Computed values

We ran BLYP on intermetallic ZrIr<sub>6</sub>Al [P4/mmm] (uniaxial ε_[001] = +2%, ε<sub>⊥</sub> = 0) and found that its density of states within about 0.2 eV of the Fermi energy is 0.904 states/eV per atom. We ran SOGGA11 on Ni3Ag3Ga2 [Pmmm] (on the lattice of Ni3Cu3Ga2) and found that its density of states within about 0.2 eV of the Fermi energy is 0.409 states/eV per atom. We ran DFT (r2SCAN) on intermetallic FeCo<sub>4</sub>Cu<sub>3</sub> [Pmmm] (biaxially strained by +3% in the (100) plane) and found that its density of states within about 0.2 eV of the Fermi energy is 0.547 states/eV per atom, its spin polarization ratio near the Fermi energy is -56.64 % and its maximum atom-resolved spin moment is 3.136 μB. When intermetallic ZnZr [Pm-3m] is calculated with DFT (PBEsol), the density of states within about 0.2 eV of the Fermi energy is 0.280 states/eV per atom and the Fermi velocity averaged over the Fermi surface is 3.325 10⁵ m/s. We ran DFT (PBEsol) on NSiTi<sub>2</sub> [R-3m] and found that its density of states within about 0.2 eV of the Fermi energy is 0.647 states/eV per atom, its Fermi velocity averaged over the Fermi surface is 4.193 10⁵ m/s, its Voigt–Reuss–Hill shear modulus is 51.98 GPa, its Young's modulus E in the Hill approximation is 142.5 GPa, its second-order elastic constant C<sub>11</sub> is 268.6 GPa and its second-order elastic constant C<sub>12</sub> is 139.1 GPa. We ran DFT (PBEsol) on Y8Pd [P-62m] (-2.4% biaxial strain in the (0001) plane, other dimensions held) and found that its density of states within about 0.2 eV of the Fermi energy is 1.168 states/eV per atom, its strain energy per atom is 12.65 meV atom⁻¹ and its average in-plane normal stress (+ tensile, − compressive) is -2.976 GPa. When AuCu<sub>2</sub>Hf<sub>2</sub>In<sub>2</sub>Ni [P-4m2] is calculated with BLYP, the density of states within about 0.2 eV of the Fermi energy is 0.232 states/eV per atom. When VCrPt6 [P4/mmm] (+0.75% biaxial strain in the (001) plane) is calculated with hybrid DFT (HSE06), the density of states within about 0.2 eV of the Fermi energy is 0.525 states/eV per atom, the spin polarization ratio near the Fermi energy is 39.98 %, the maximum atom-resolved spin moment is 3.553 μB, the strain energy per atom is 1.353 meV atom⁻¹ and the average in-plane normal stress (+ tensile, − compressive) is 2.055 GPa. We ran hybrid DFT (HSE06) on intermetallic Sc<sub>3</sub>Fe<sub>2</sub>Au [P4/mmm] and found that its density of states within about 0.2 eV of the Fermi energy is 0.273 states/eV per atom. When dinickel germanide (Ni<sub>2</sub>Ge) [P-62m] (lattice fixed to that of Pt<sub>2</sub>Ge) is calculated with DFT (PBEsol), the density of states within about 0.2 eV of the Fermi energy is 0.495 states/eV per atom. When the iron cobalt boride FeCoB<sub>2</sub> [Amm2] (biaxially strained by +3% in the (100) plane) is calculated with DFT (PBEsol), the density of states within about 0.2 eV of the Fermi energy is 0.649 states/eV per atom, the Fermi velocity averaged over the Fermi surface is 2.125 10⁵ m/s, the spin polarization ratio near the Fermi energy is -29.59 % and the average in-plane normal stress (+ tensile, − compressive) is 11.49 GPa. We ran DFT (r2SCAN) on AgCuBi [I4/mmm] (on the lattice of AgCuSn) and found that its density of states within about 0.2 eV of the Fermi energy is 0.379 states/eV per atom. When CN<sub>4</sub>NbV<sub>4</sub> [R3m] is calculated with BEEF-vdW, the density of states within about 0.2 eV of the Fermi energy is 0.687 states/eV per atom. When C<sub>2</sub>Ge<sub>3</sub>Pb [P3m1] (biaxially strained by -1.5% in the (11-20) plane) is calculated with hybrid DFT (HSE06), the density of states within about 0.2 eV of the Fermi energy is 0.077 states/eV per atom. When purple plague (AuAl<sub>2</sub>) [Fm-3m] (under +4.5% shear between [001] and [110]) is calculated with DFT (r2SCAN), the density of states within about 0.2 eV of the Fermi energy is 0.292 states/eV per atom, the Fermi velocity averaged over the Fermi surface is 10.88 10⁵ m/s, the strain energy per atom is 5.783 meV atom⁻¹ and the shear stress σ<sub>s</sub> is 2.475 GPa. When intermetallic HfFeRhTl [F-43m] is calculated with DFT (PBEsol), the density of states within about 0.2 eV of the Fermi energy is 0.299 states/eV per atom, the Fermi velocity averaged over the Fermi surface is 2.768 10⁵ m/s, the Voigt–Reuss–Hill shear modulus is 81.00 GPa, the Young's modulus E in the Hill approximation is 212.5 GPa, the second-order elastic constant C<sub>11</sub> is 269.9 GPa and the second-order elastic constant C<sub>12</sub> is 147.4 GPa. When gallium bismuthide (GaBi) [P2/m] is calculated with mBEEF, the density of states within about 0.2 eV of the Fermi energy is 0.451 states/eV per atom and the Fermi velocity averaged over the Fermi surface is 10.97 10⁵ m/s. We ran rSCAN on intermetallic Ti<sub>5</sub>Mg<sub>2</sub> [C2/m] and found that its density of states within about 0.2 eV of the Fermi energy is 1.250 states/eV per atom. We ran DFT-LDA on CV<sub>2</sub> [P-3m1] (-2.4% uniaxial strain parallel to [0001]) and found that its density of states within about 0.2 eV of the Fermi energy is 0.650 states/eV per atom and its Fermi velocity averaged over the Fermi surface is 2.195 10⁵ m/s. We ran DFT (r2SCAN) on the titanium tin nitride Ti<sub>3</sub>Sn<sub>2</sub>N<sub>5</sub> [C2/m] (biaxially strained by -3% in the (010) plane) and found that its density of states within about 0.2 eV of the Fermi energy is 0.417 states/eV per atom, its strain energy per atom is 19.93 meV atom⁻¹ and its average in-plane normal stress (+ tensile, − compressive) is -9.169 GPa. We ran DFT (r2SCAN) on SrCuSe2 [Cmcm] (-1.2% biaxial strain in the (001) plane) and found that its density of states within about 0.2 eV of the Fermi energy is 0.133 states/eV per atom, its strain energy per atom is 2.373 meV atom⁻¹ and its average in-plane normal stress (+ tensile, − compressive) is -1.181 GPa. When Co3Ti2Si [P-3m1] is calculated with DFT (r2SCAN), the density of states within about 0.2 eV of the Fermi energy is 0.264 states/eV per atom, the spin polarization ratio near the Fermi energy is 99.67 % and the maximum atom-resolved spin moment is 1.324 μB. We ran rVV10 on tantalum disulfide (TaS<sub>2</sub>) [P4<sub>2</sub>/mnm] and found that its density of states within about 0.2 eV of the Fermi energy is 0.497 states/eV per atom. We ran DFT-LDA on intermetallic Sc<sub>2</sub>MnCuIn<sub>4</sub> [Amm2] and found that its density of states within about 0.2 eV of the Fermi energy is 0.719 states/eV per atom, its spin polarization ratio near the Fermi energy is -46.53 % and its maximum atom-resolved spin moment is 2.802 μB.